Calculated properties

amorphous phase of In-Ga-Zn-O with 1:1:2 cation stoichiometry, O atom (bonded to 1 In and 2 Ga; 2.34 Å from the defect) at interstitial H (charge -1; as H on metal; nearest metals Ga at 1.7 Å, In at 1.9 Å, Zn at 2.8 Å, Zn at 2.9 Å and Zn at 3.2 Å) / HSE06 on r2SCAN geometries (remark: such values missed their lab check; a learned potential made the glass; usually not the lowest form at this charge) / quadrupole coupling C_Q of ¹⁷O: 6.05 MHz
amorphous phase of In-Ga-Zn-O with 3:2:1 cation stoichiometry, O atom (bonded to 2 In and 1 Zn; to 1 In, 1 Ga and 1 Zn without the defect; 2.72 Å from the defect) at an O vacancy holding two H (charge 0; as two H on metals; the missing O was bonded to 2 In and 2 Ga; nearest metals Ga at 1.6 Å, Ga at 1.9 Å, In at 2.9 Å, In at 3.4 Å and In at 3.5 Å) / r²SCAN (remark: such values missed their lab check; a learned potential made the glass; includes a lasting rearrangement of the glass) / quadrupole coupling C_Q of ¹⁷O: -4.67 MHz / field-gradient asymmetry η: 0.77
amorphous phase of In-Ga-Zn-O with 5:1:3 cation stoichiometry, O atom (bonded to 3 In at 2.06 to 2.13 Å), no defects, quench #6 / LAK on r2SCAN geometries (remark: such values missed their lab check; a learned potential made the glass) / quadrupole coupling C_Q of ¹⁷O: 4.56 MHz
amorphous Ga-Zn oxide (Ga:Zn = 5:1), O atom (bonded to 3 Ga; 3.92 Å from the defect) at an O vacancy (charge +2; the missing O was bonded to 4 Ga; nearest metals Ga at 2.0 Å, Ga at 2.1 Å, Ga at 2.3 Å, Ga at 2.4 Å and Ga at 3.6 Å) / HSE06 on r2SCAN geometries (remark: such values missed their lab check; a learned potential made the glass) / quadrupole coupling C_Q of ¹⁷O: 5.53 MHz